DFT results

amorphous InGaZnO_x (In/Ga/Zn molar ratio 3/2/1), O atom (bonded to 2 In, 1 Ga and 1 Zn; 3.34 Å from the defect) at an O vacancy (charge +2; the missing O was bonded to 2 In and 1 Ga; nearest metals Ga at 2.1 Å, In at 2.4 Å, In at 2.4 Å, In at 3.5 Å and Ga at 3.7 Å) by r²SCAN (remark: not checked against measurements; a learned potential made the glass; without the cell's charged background, about 0.2 eV higher per unit of positive charge; with the core hole its sign may differ) => initial-state O 1s core-level binding energy shift relative to the O average in the defect-free film 0.36 eV, defect-induced initial-state shift in the O 1s binding energy of the same atom 0.24 eV
amorphous Ga-Zn oxide (Ga:Zn = 2:1), O atom (bonded to 3 Ga and 1 Zn; 3.14 Å from the defect) at an O vacancy holding one H (charge -1; as H on metal; the missing O was bonded to 3 Ga; nearest metals Ga at 1.2 Å, Ga at 1.8 Å, Ga at 2.8 Å, Ga at 2.9 Å and Zn at 3.5 Å) by r²SCAN (remark: not checked against measurements; a learned potential made the glass; metals trap two of the electrons; without the cell's charged background, about 0.2 eV higher per unit of positive charge; with the core hole its sign may differ) => initial-state O 1s core-level binding energy shift relative to the O average in the defect-free film 0.42 eV, defect-induced initial-state shift in the O 1s binding energy of the same atom -0.01 eV
amorphous In-Zn oxide (In:Zn = 1:5), O atom (neighbours Zn at 1.94 Å (which has 4 O), Zn at 1.95 Å (4 O), In at 2.11 Å (5 O); 3.9 Å from the defect) at an O vacancy (charge 0; the missing O was bonded to 1 In and 3 Zn; nearest metals Zn at 1.6 Å, Zn at 2.1 Å, Zn at 2.3 Å, In at 2.6 Å and Zn at 3.3 Å) by r²SCAN (remark: not checked against measurements; a learned potential made the glass; with the core hole its sign may differ) => initial-state O 1s core-level binding energy shift relative to the O average in the defect-free film -0.56 eV, defect-induced initial-state shift in the O 1s binding energy of the same atom -0.65 eV
Ga2O3 (amorphous), O atom (bonded to 3 Ga; 3.49 Å from the defect) at an O vacancy holding one H (charge +1; as H on metal; the missing O was bonded to 3 Ga; nearest metals Ga at 1.6 Å, Ga at 2.8 Å, Ga at 3.0 Å, Ga at 3.1 Å and Ga at 3.3 Å) by r²SCAN (remark: not checked against measurements; a learned potential made the glass; without the cell's charged background, about 0.2 eV higher per unit of positive charge; with the core hole its sign may differ) => initial-state O 1s core-level binding energy shift relative to the O average in the defect-free film 0.01 eV, defect-induced initial-state shift in the O 1s binding energy of the same atom -0.15 eV
amorphous In-Ga oxide (In:Ga = 1:1), O atom (bonded to 3 In and 1 Ga; 3.07 Å from the defect) at an O vacancy holding one H (charge -1; as H on metal; the missing O was bonded to 2 In and 2 Ga; nearest metals Ga at 1.9 Å, In at 2.1 Å, In at 2.2 Å, Ga at 2.3 Å and Ga at 3.6 Å) by r²SCAN (remark: not checked against measurements; a learned potential made the glass; metals trap two of the electrons, and in HSE06 such forms are almost never as stable as charge +1; without the cell's charged background, about 0.2 eV higher per unit of positive charge; with the core hole its sign may differ) => initial-state O 1s core-level binding energy shift relative to the O average in the defect-free film -0.06 eV, defect-induced initial-state shift in the O 1s binding energy of the same atom 0.20 eV
amorphous InGaZnO_x (In/Ga/Zn molar ratio 10/1/1), O atom (bonded to 3 In and 1 Zn; 3.13 Å from the defect) at an O vacancy (charge +2; the missing O was bonded to 4 In; nearest metals In at 2.0 Å, In at 2.2 Å, In at 2.3 Å, In at 2.3 Å and Ga at 3.4 Å) by r²SCAN (remark: not checked against measurements; a learned potential made the glass; without the cell's charged background, about 0.2 eV higher per unit of positive charge; with the core hole its sign may differ) => initial-state O 1s core-level binding energy shift relative to the O average in the defect-free film -0.41 eV, defect-induced initial-state shift in the O 1s binding energy of the same atom -0.40 eV